{"compound": "Zr4CuSe4S4", "space_group": "F-43m, no. 216", "system": "(0 0 1) facet, 5.2 Å thick film", "method": "r²SCAN+SOC", "density of electronic states g(E) within roughly 0.2 eV on either side of the Fermi level [states/eV per atom]": 0.465}
{"compound": "LaPtGe3", "space_group": "I4mm, no. 107", "system": "(1 0 0) facet, 9.0 Å thick film", "method": "HSE06", "remark": "doubtful", "density of electronic states g(E) within roughly 0.2 eV on either side of the Fermi level [states/eV per atom]": 0.207}
{"compound": "Ti4VGe3", "space_group": "I4/mcm, no. 140", "system": "(1 0 1) facet, 8.8 Å thick film", "method": "LDA", "density of electronic states g(E) within roughly 0.2 eV on either side of the Fermi level [states/eV per atom]": 1.151}
{"compound": "Ti2Au2C", "space_group": "R-3m", "system": "(10-11) surface, 10.5 Å film", "method": "LDA", "density of electronic states g(E) within roughly 0.2 eV on either side of the Fermi level [states/eV per atom]": 0.566}
{"compound": "MnFe4", "space_group": "I4/mmm, no. 139", "method": "PBEsol+SOC", "density of electronic states g(E) within roughly 0.2 eV on either side of the Fermi level [states/eV per atom]": 1.033, "largest atomic spin magnetic moment [μB]": 2.207, "highest atom-resolved orbital moment m_L in absolute value [μB]": 0.047}
{"compound": "WMo2Si6", "space_group": "Fmmm", "system": "(010) surface, 7.8 Å film", "method": "PBEsol", "density of electronic states g(E) within roughly 0.2 eV on either side of the Fermi level [states/eV per atom]": 0.595}
{"compound": "Pd3Te2", "space_group": "Ibam, no. 72", "system": "(0 1 0) facet, 21.9 Å thick film", "method": "r²SCAN", "density of electronic states g(E) within roughly 0.2 eV on either side of the Fermi level [states/eV per atom]": 0.591}
{"compound": "MnIr2Al3", "space_group": "P4/mmm", "system": "(101) surface, 11.2 Å film", "method": "mBEEF", "density of electronic states g(E) within roughly 0.2 eV on either side of the Fermi level [states/eV per atom]": 0.381, "electron spin polarization in an energy window around E_F [%]": -24.26, "largest atomic spin magnetic moment [μB]": 3.815}
{"compound": "BaPdSn", "space_group": "P213, no. 198", "system": "(0 0 1) facet, 14.2 Å thick film", "method": "r²SCAN", "density of electronic states g(E) within roughly 0.2 eV on either side of the Fermi level [states/eV per atom]": 0.487}
{"compound": "TiSTe", "space_group": "R-3m, no. 166", "system": "two-dimensional (2D) nanosheet, layer number N = 1", "method": "MS-PBEl", "density of electronic states g(E) within roughly 0.2 eV on either side of the Fermi level [states/eV per atom]": 0.437}
{"compound": "Hf4MoPd", "space_group": "P4/mmm, no. 123", "system": "(1 1 0) facet, 4.7 Å thick film", "method": "PBEsol", "remark": "doubtful", "density of electronic states g(E) within roughly 0.2 eV on either side of the Fermi level [states/eV per atom]": 1.153}
{"compound": "NbNi2", "space_group": "Cmcm, no. 63", "method": "HSEsol", "density of electronic states g(E) within roughly 0.2 eV on either side of the Fermi level [states/eV per atom]": 0.366}
{"compound": "AgAl6", "space_group": "I4/mmm, no. 139", "system": "(0 0 1) facet, 13.7 Å thick film", "method": "r²SCAN+D4", "density of electronic states g(E) within roughly 0.2 eV on either side of the Fermi level [states/eV per atom]": 0.382}
{"compound": "Fe2ZnAl", "space_group": "I-4m2, no. 119", "system": "(1 0 0) facet, 5.4 Å thick film", "method": "r²SCAN", "density of electronic states g(E) within roughly 0.2 eV on either side of the Fermi level [states/eV per atom]": 0.627, "largest atomic spin magnetic moment [μB]": 2.945}
{"compound": "Sc5GeTe4", "space_group": "I4/m", "system": "(100) surface, 13.7 Å film", "method": "r²SCAN", "density of electronic states g(E) within roughly 0.2 eV on either side of the Fermi level [states/eV per atom]": 0.674}
{"compound": "HfGaAl", "space_group": "P4/nmm", "method": "HSE06", "density of electronic states g(E) within roughly 0.2 eV on either side of the Fermi level [states/eV per atom]": 0.325}